Computed values

compound, symmetry, theory, result
MgPt4Ga2Al, R-3m, r2SCAN, interband ε2 (0.5 eV) 46; interband ε2 (0.75 eV) 65; interband ε2 (1 eV) 42; interband ε2 (1.25 eV) 25; interband ε2 (1.5 eV) 12; interband ε2 (2 eV) 10
monoclinic Sr₂PtSi₂, #12, r2SCAN, interband ε2 (0.5 eV) 50; interband ε2 (0.75 eV) 18; interband ε2 (1 eV) 12; interband ε2 (1.25 eV) 11; interband ε2 (1.5 eV) 9.7; interband ε2 (2 eV) 8.3
monoclinic CaAuIn₃, #11, r2SCAN, interband ε2 (0.5 eV) 70; interband ε2 (0.75 eV) 47; interband ε2 (1 eV) 47; interband ε2 (1.25 eV) 38; interband ε2 (1.5 eV) 33; interband ε2 (2 eV) 25
tetragonal Y₂TaMnSi₂, #115, r2SCAN, interband ε2 (0.5 eV) 35; interband ε2 (0.75 eV) 30; interband ε2 (1 eV) 34; interband ε2 (1.25 eV) 23; interband ε2 (1.5 eV) 17; interband ε2 (2 eV) 15
rhombohedral Sr₃Pt₇Si₂, #166, r2SCAN, interband ε2 (3 eV) 8.9; interband ε2 (5 eV) 5.1
orthorhombic LaRu₂IrB₂, #65, r2SCAN, interband ε2 (3 eV) 19; interband ε2 (5 eV) 9.3
tetragonal HfTa₃Mn₄, #123, r2SCAN, interband ε2 (3 eV) 29; interband ε2 (5 eV) 14
hexagonal Ni₂HfGa, #194, r2SCAN, interband ε2 (0.5 eV) 20; interband ε2 (0.75 eV) 26; interband ε2 (1 eV) 29; interband ε2 (1.25 eV) 19; interband ε2 (1.5 eV) 17; interband ε2 (2 eV) 11
tetragonal RuIrO₄, #109, r2SCAN, interband ε2 (0.5 eV) 36; interband ε2 (0.75 eV) 30; interband ε2 (1 eV) 20; interband ε2 (1.25 eV) 16; interband ε2 (1.5 eV) 14; interband ε2 (2 eV) 6.0
tetragonal Pd₂CuAu, #123, r2SCAN, interband ε2 (3 eV) 10; interband ε2 (5 eV) 5.0
Ag6AuIn2, C2/m, r2SCAN, interband ε2 (3 eV) 5.5; interband ε2 (5 eV) 3.4
Sc3SnN, Cmmm, r2SCAN, interband ε2 (0.5 eV) 30; interband ε2 (0.75 eV) 19; interband ε2 (1 eV) 22; interband ε2 (1.25 eV) 19; interband ε2 (1.5 eV) 17; interband ε2 (2 eV) 14
cubic HfRu₃B, #221, r2SCAN, interband ε2 (0.5 eV) 41; interband ε2 (0.75 eV) 19; interband ε2 (1 eV) 16; interband ε2 (1.25 eV) 12; interband ε2 (1.5 eV) 8.3; interband ε2 (2 eV) 12
monoclinic Sc₂Ru₂C₃, #12, r2SCAN, interband ε2 (0.5 eV) 64; interband ε2 (0.75 eV) 41; interband ε2 (1 eV) 33; interband ε2 (1.25 eV) 24; interband ε2 (1.5 eV) 19; interband ε2 (2 eV) 17
tetragonal La₂Pt₄Al₃Sn, #115, r2SCAN, interband ε2 (3 eV) 6.6; interband ε2 (5 eV) 7.6
La3Pt4Al7, C2/m, r2SCAN, interband ε2 (0.5 eV) 77; interband ε2 (0.75 eV) 56; interband ε2 (1 eV) 43; interband ε2 (1.25 eV) 38; interband ε2 (1.5 eV) 31; interband ε2 (2 eV) 19
hexagonal ScNi₄B, #191, r2SCAN, interband ε2 (3 eV) 10; interband ε2 (5 eV) 6.9
trigonal Ba₆PdPt₂, #162, r2SCAN+rVV10, interband ε2 (3 eV) 4.5; interband ε2 (5 eV) 3.4
tetragonal Co₂RhGa₄, #139, r2SCAN, interband ε2 (3 eV) 9.5; interband ε2 (5 eV) 11
tetragonal YAgAu, #129, r2SCAN, interband ε2 (3 eV) 10; interband ε2 (5 eV) 7.2
LaPdGe, I41md, r2SCAN, interband ε2 (0.5 eV) 53; interband ε2 (0.75 eV) 46; interband ε2 (1 eV) 32; interband ε2 (1.25 eV) 28; interband ε2 (1.5 eV) 21; interband ε2 (2 eV) 8.8
monoclinic BaCu₂Ga₂, #15, r2SCAN, interband ε2 (3 eV) 11; interband ε2 (5 eV) 5.6
hexagonal HoRhSn, #189, r2SCAN, interband ε2 (0.5 eV) 39; interband ε2 (0.75 eV) 24; interband ε2 (1 eV) 17; interband ε2 (1.25 eV) 16; interband ε2 (1.5 eV) 18; interband ε2 (2 eV) 15
hexagonal Sr₃AuAl₃Si₂, #189, r2SCAN, interband ε2 (0.5 eV) 6.9; interband ε2 (0.75 eV) 11; interband ε2 (1 eV) 20; interband ε2 (1.25 eV) 31; interband ε2 (1.5 eV) 34; interband ε2 (2 eV) 29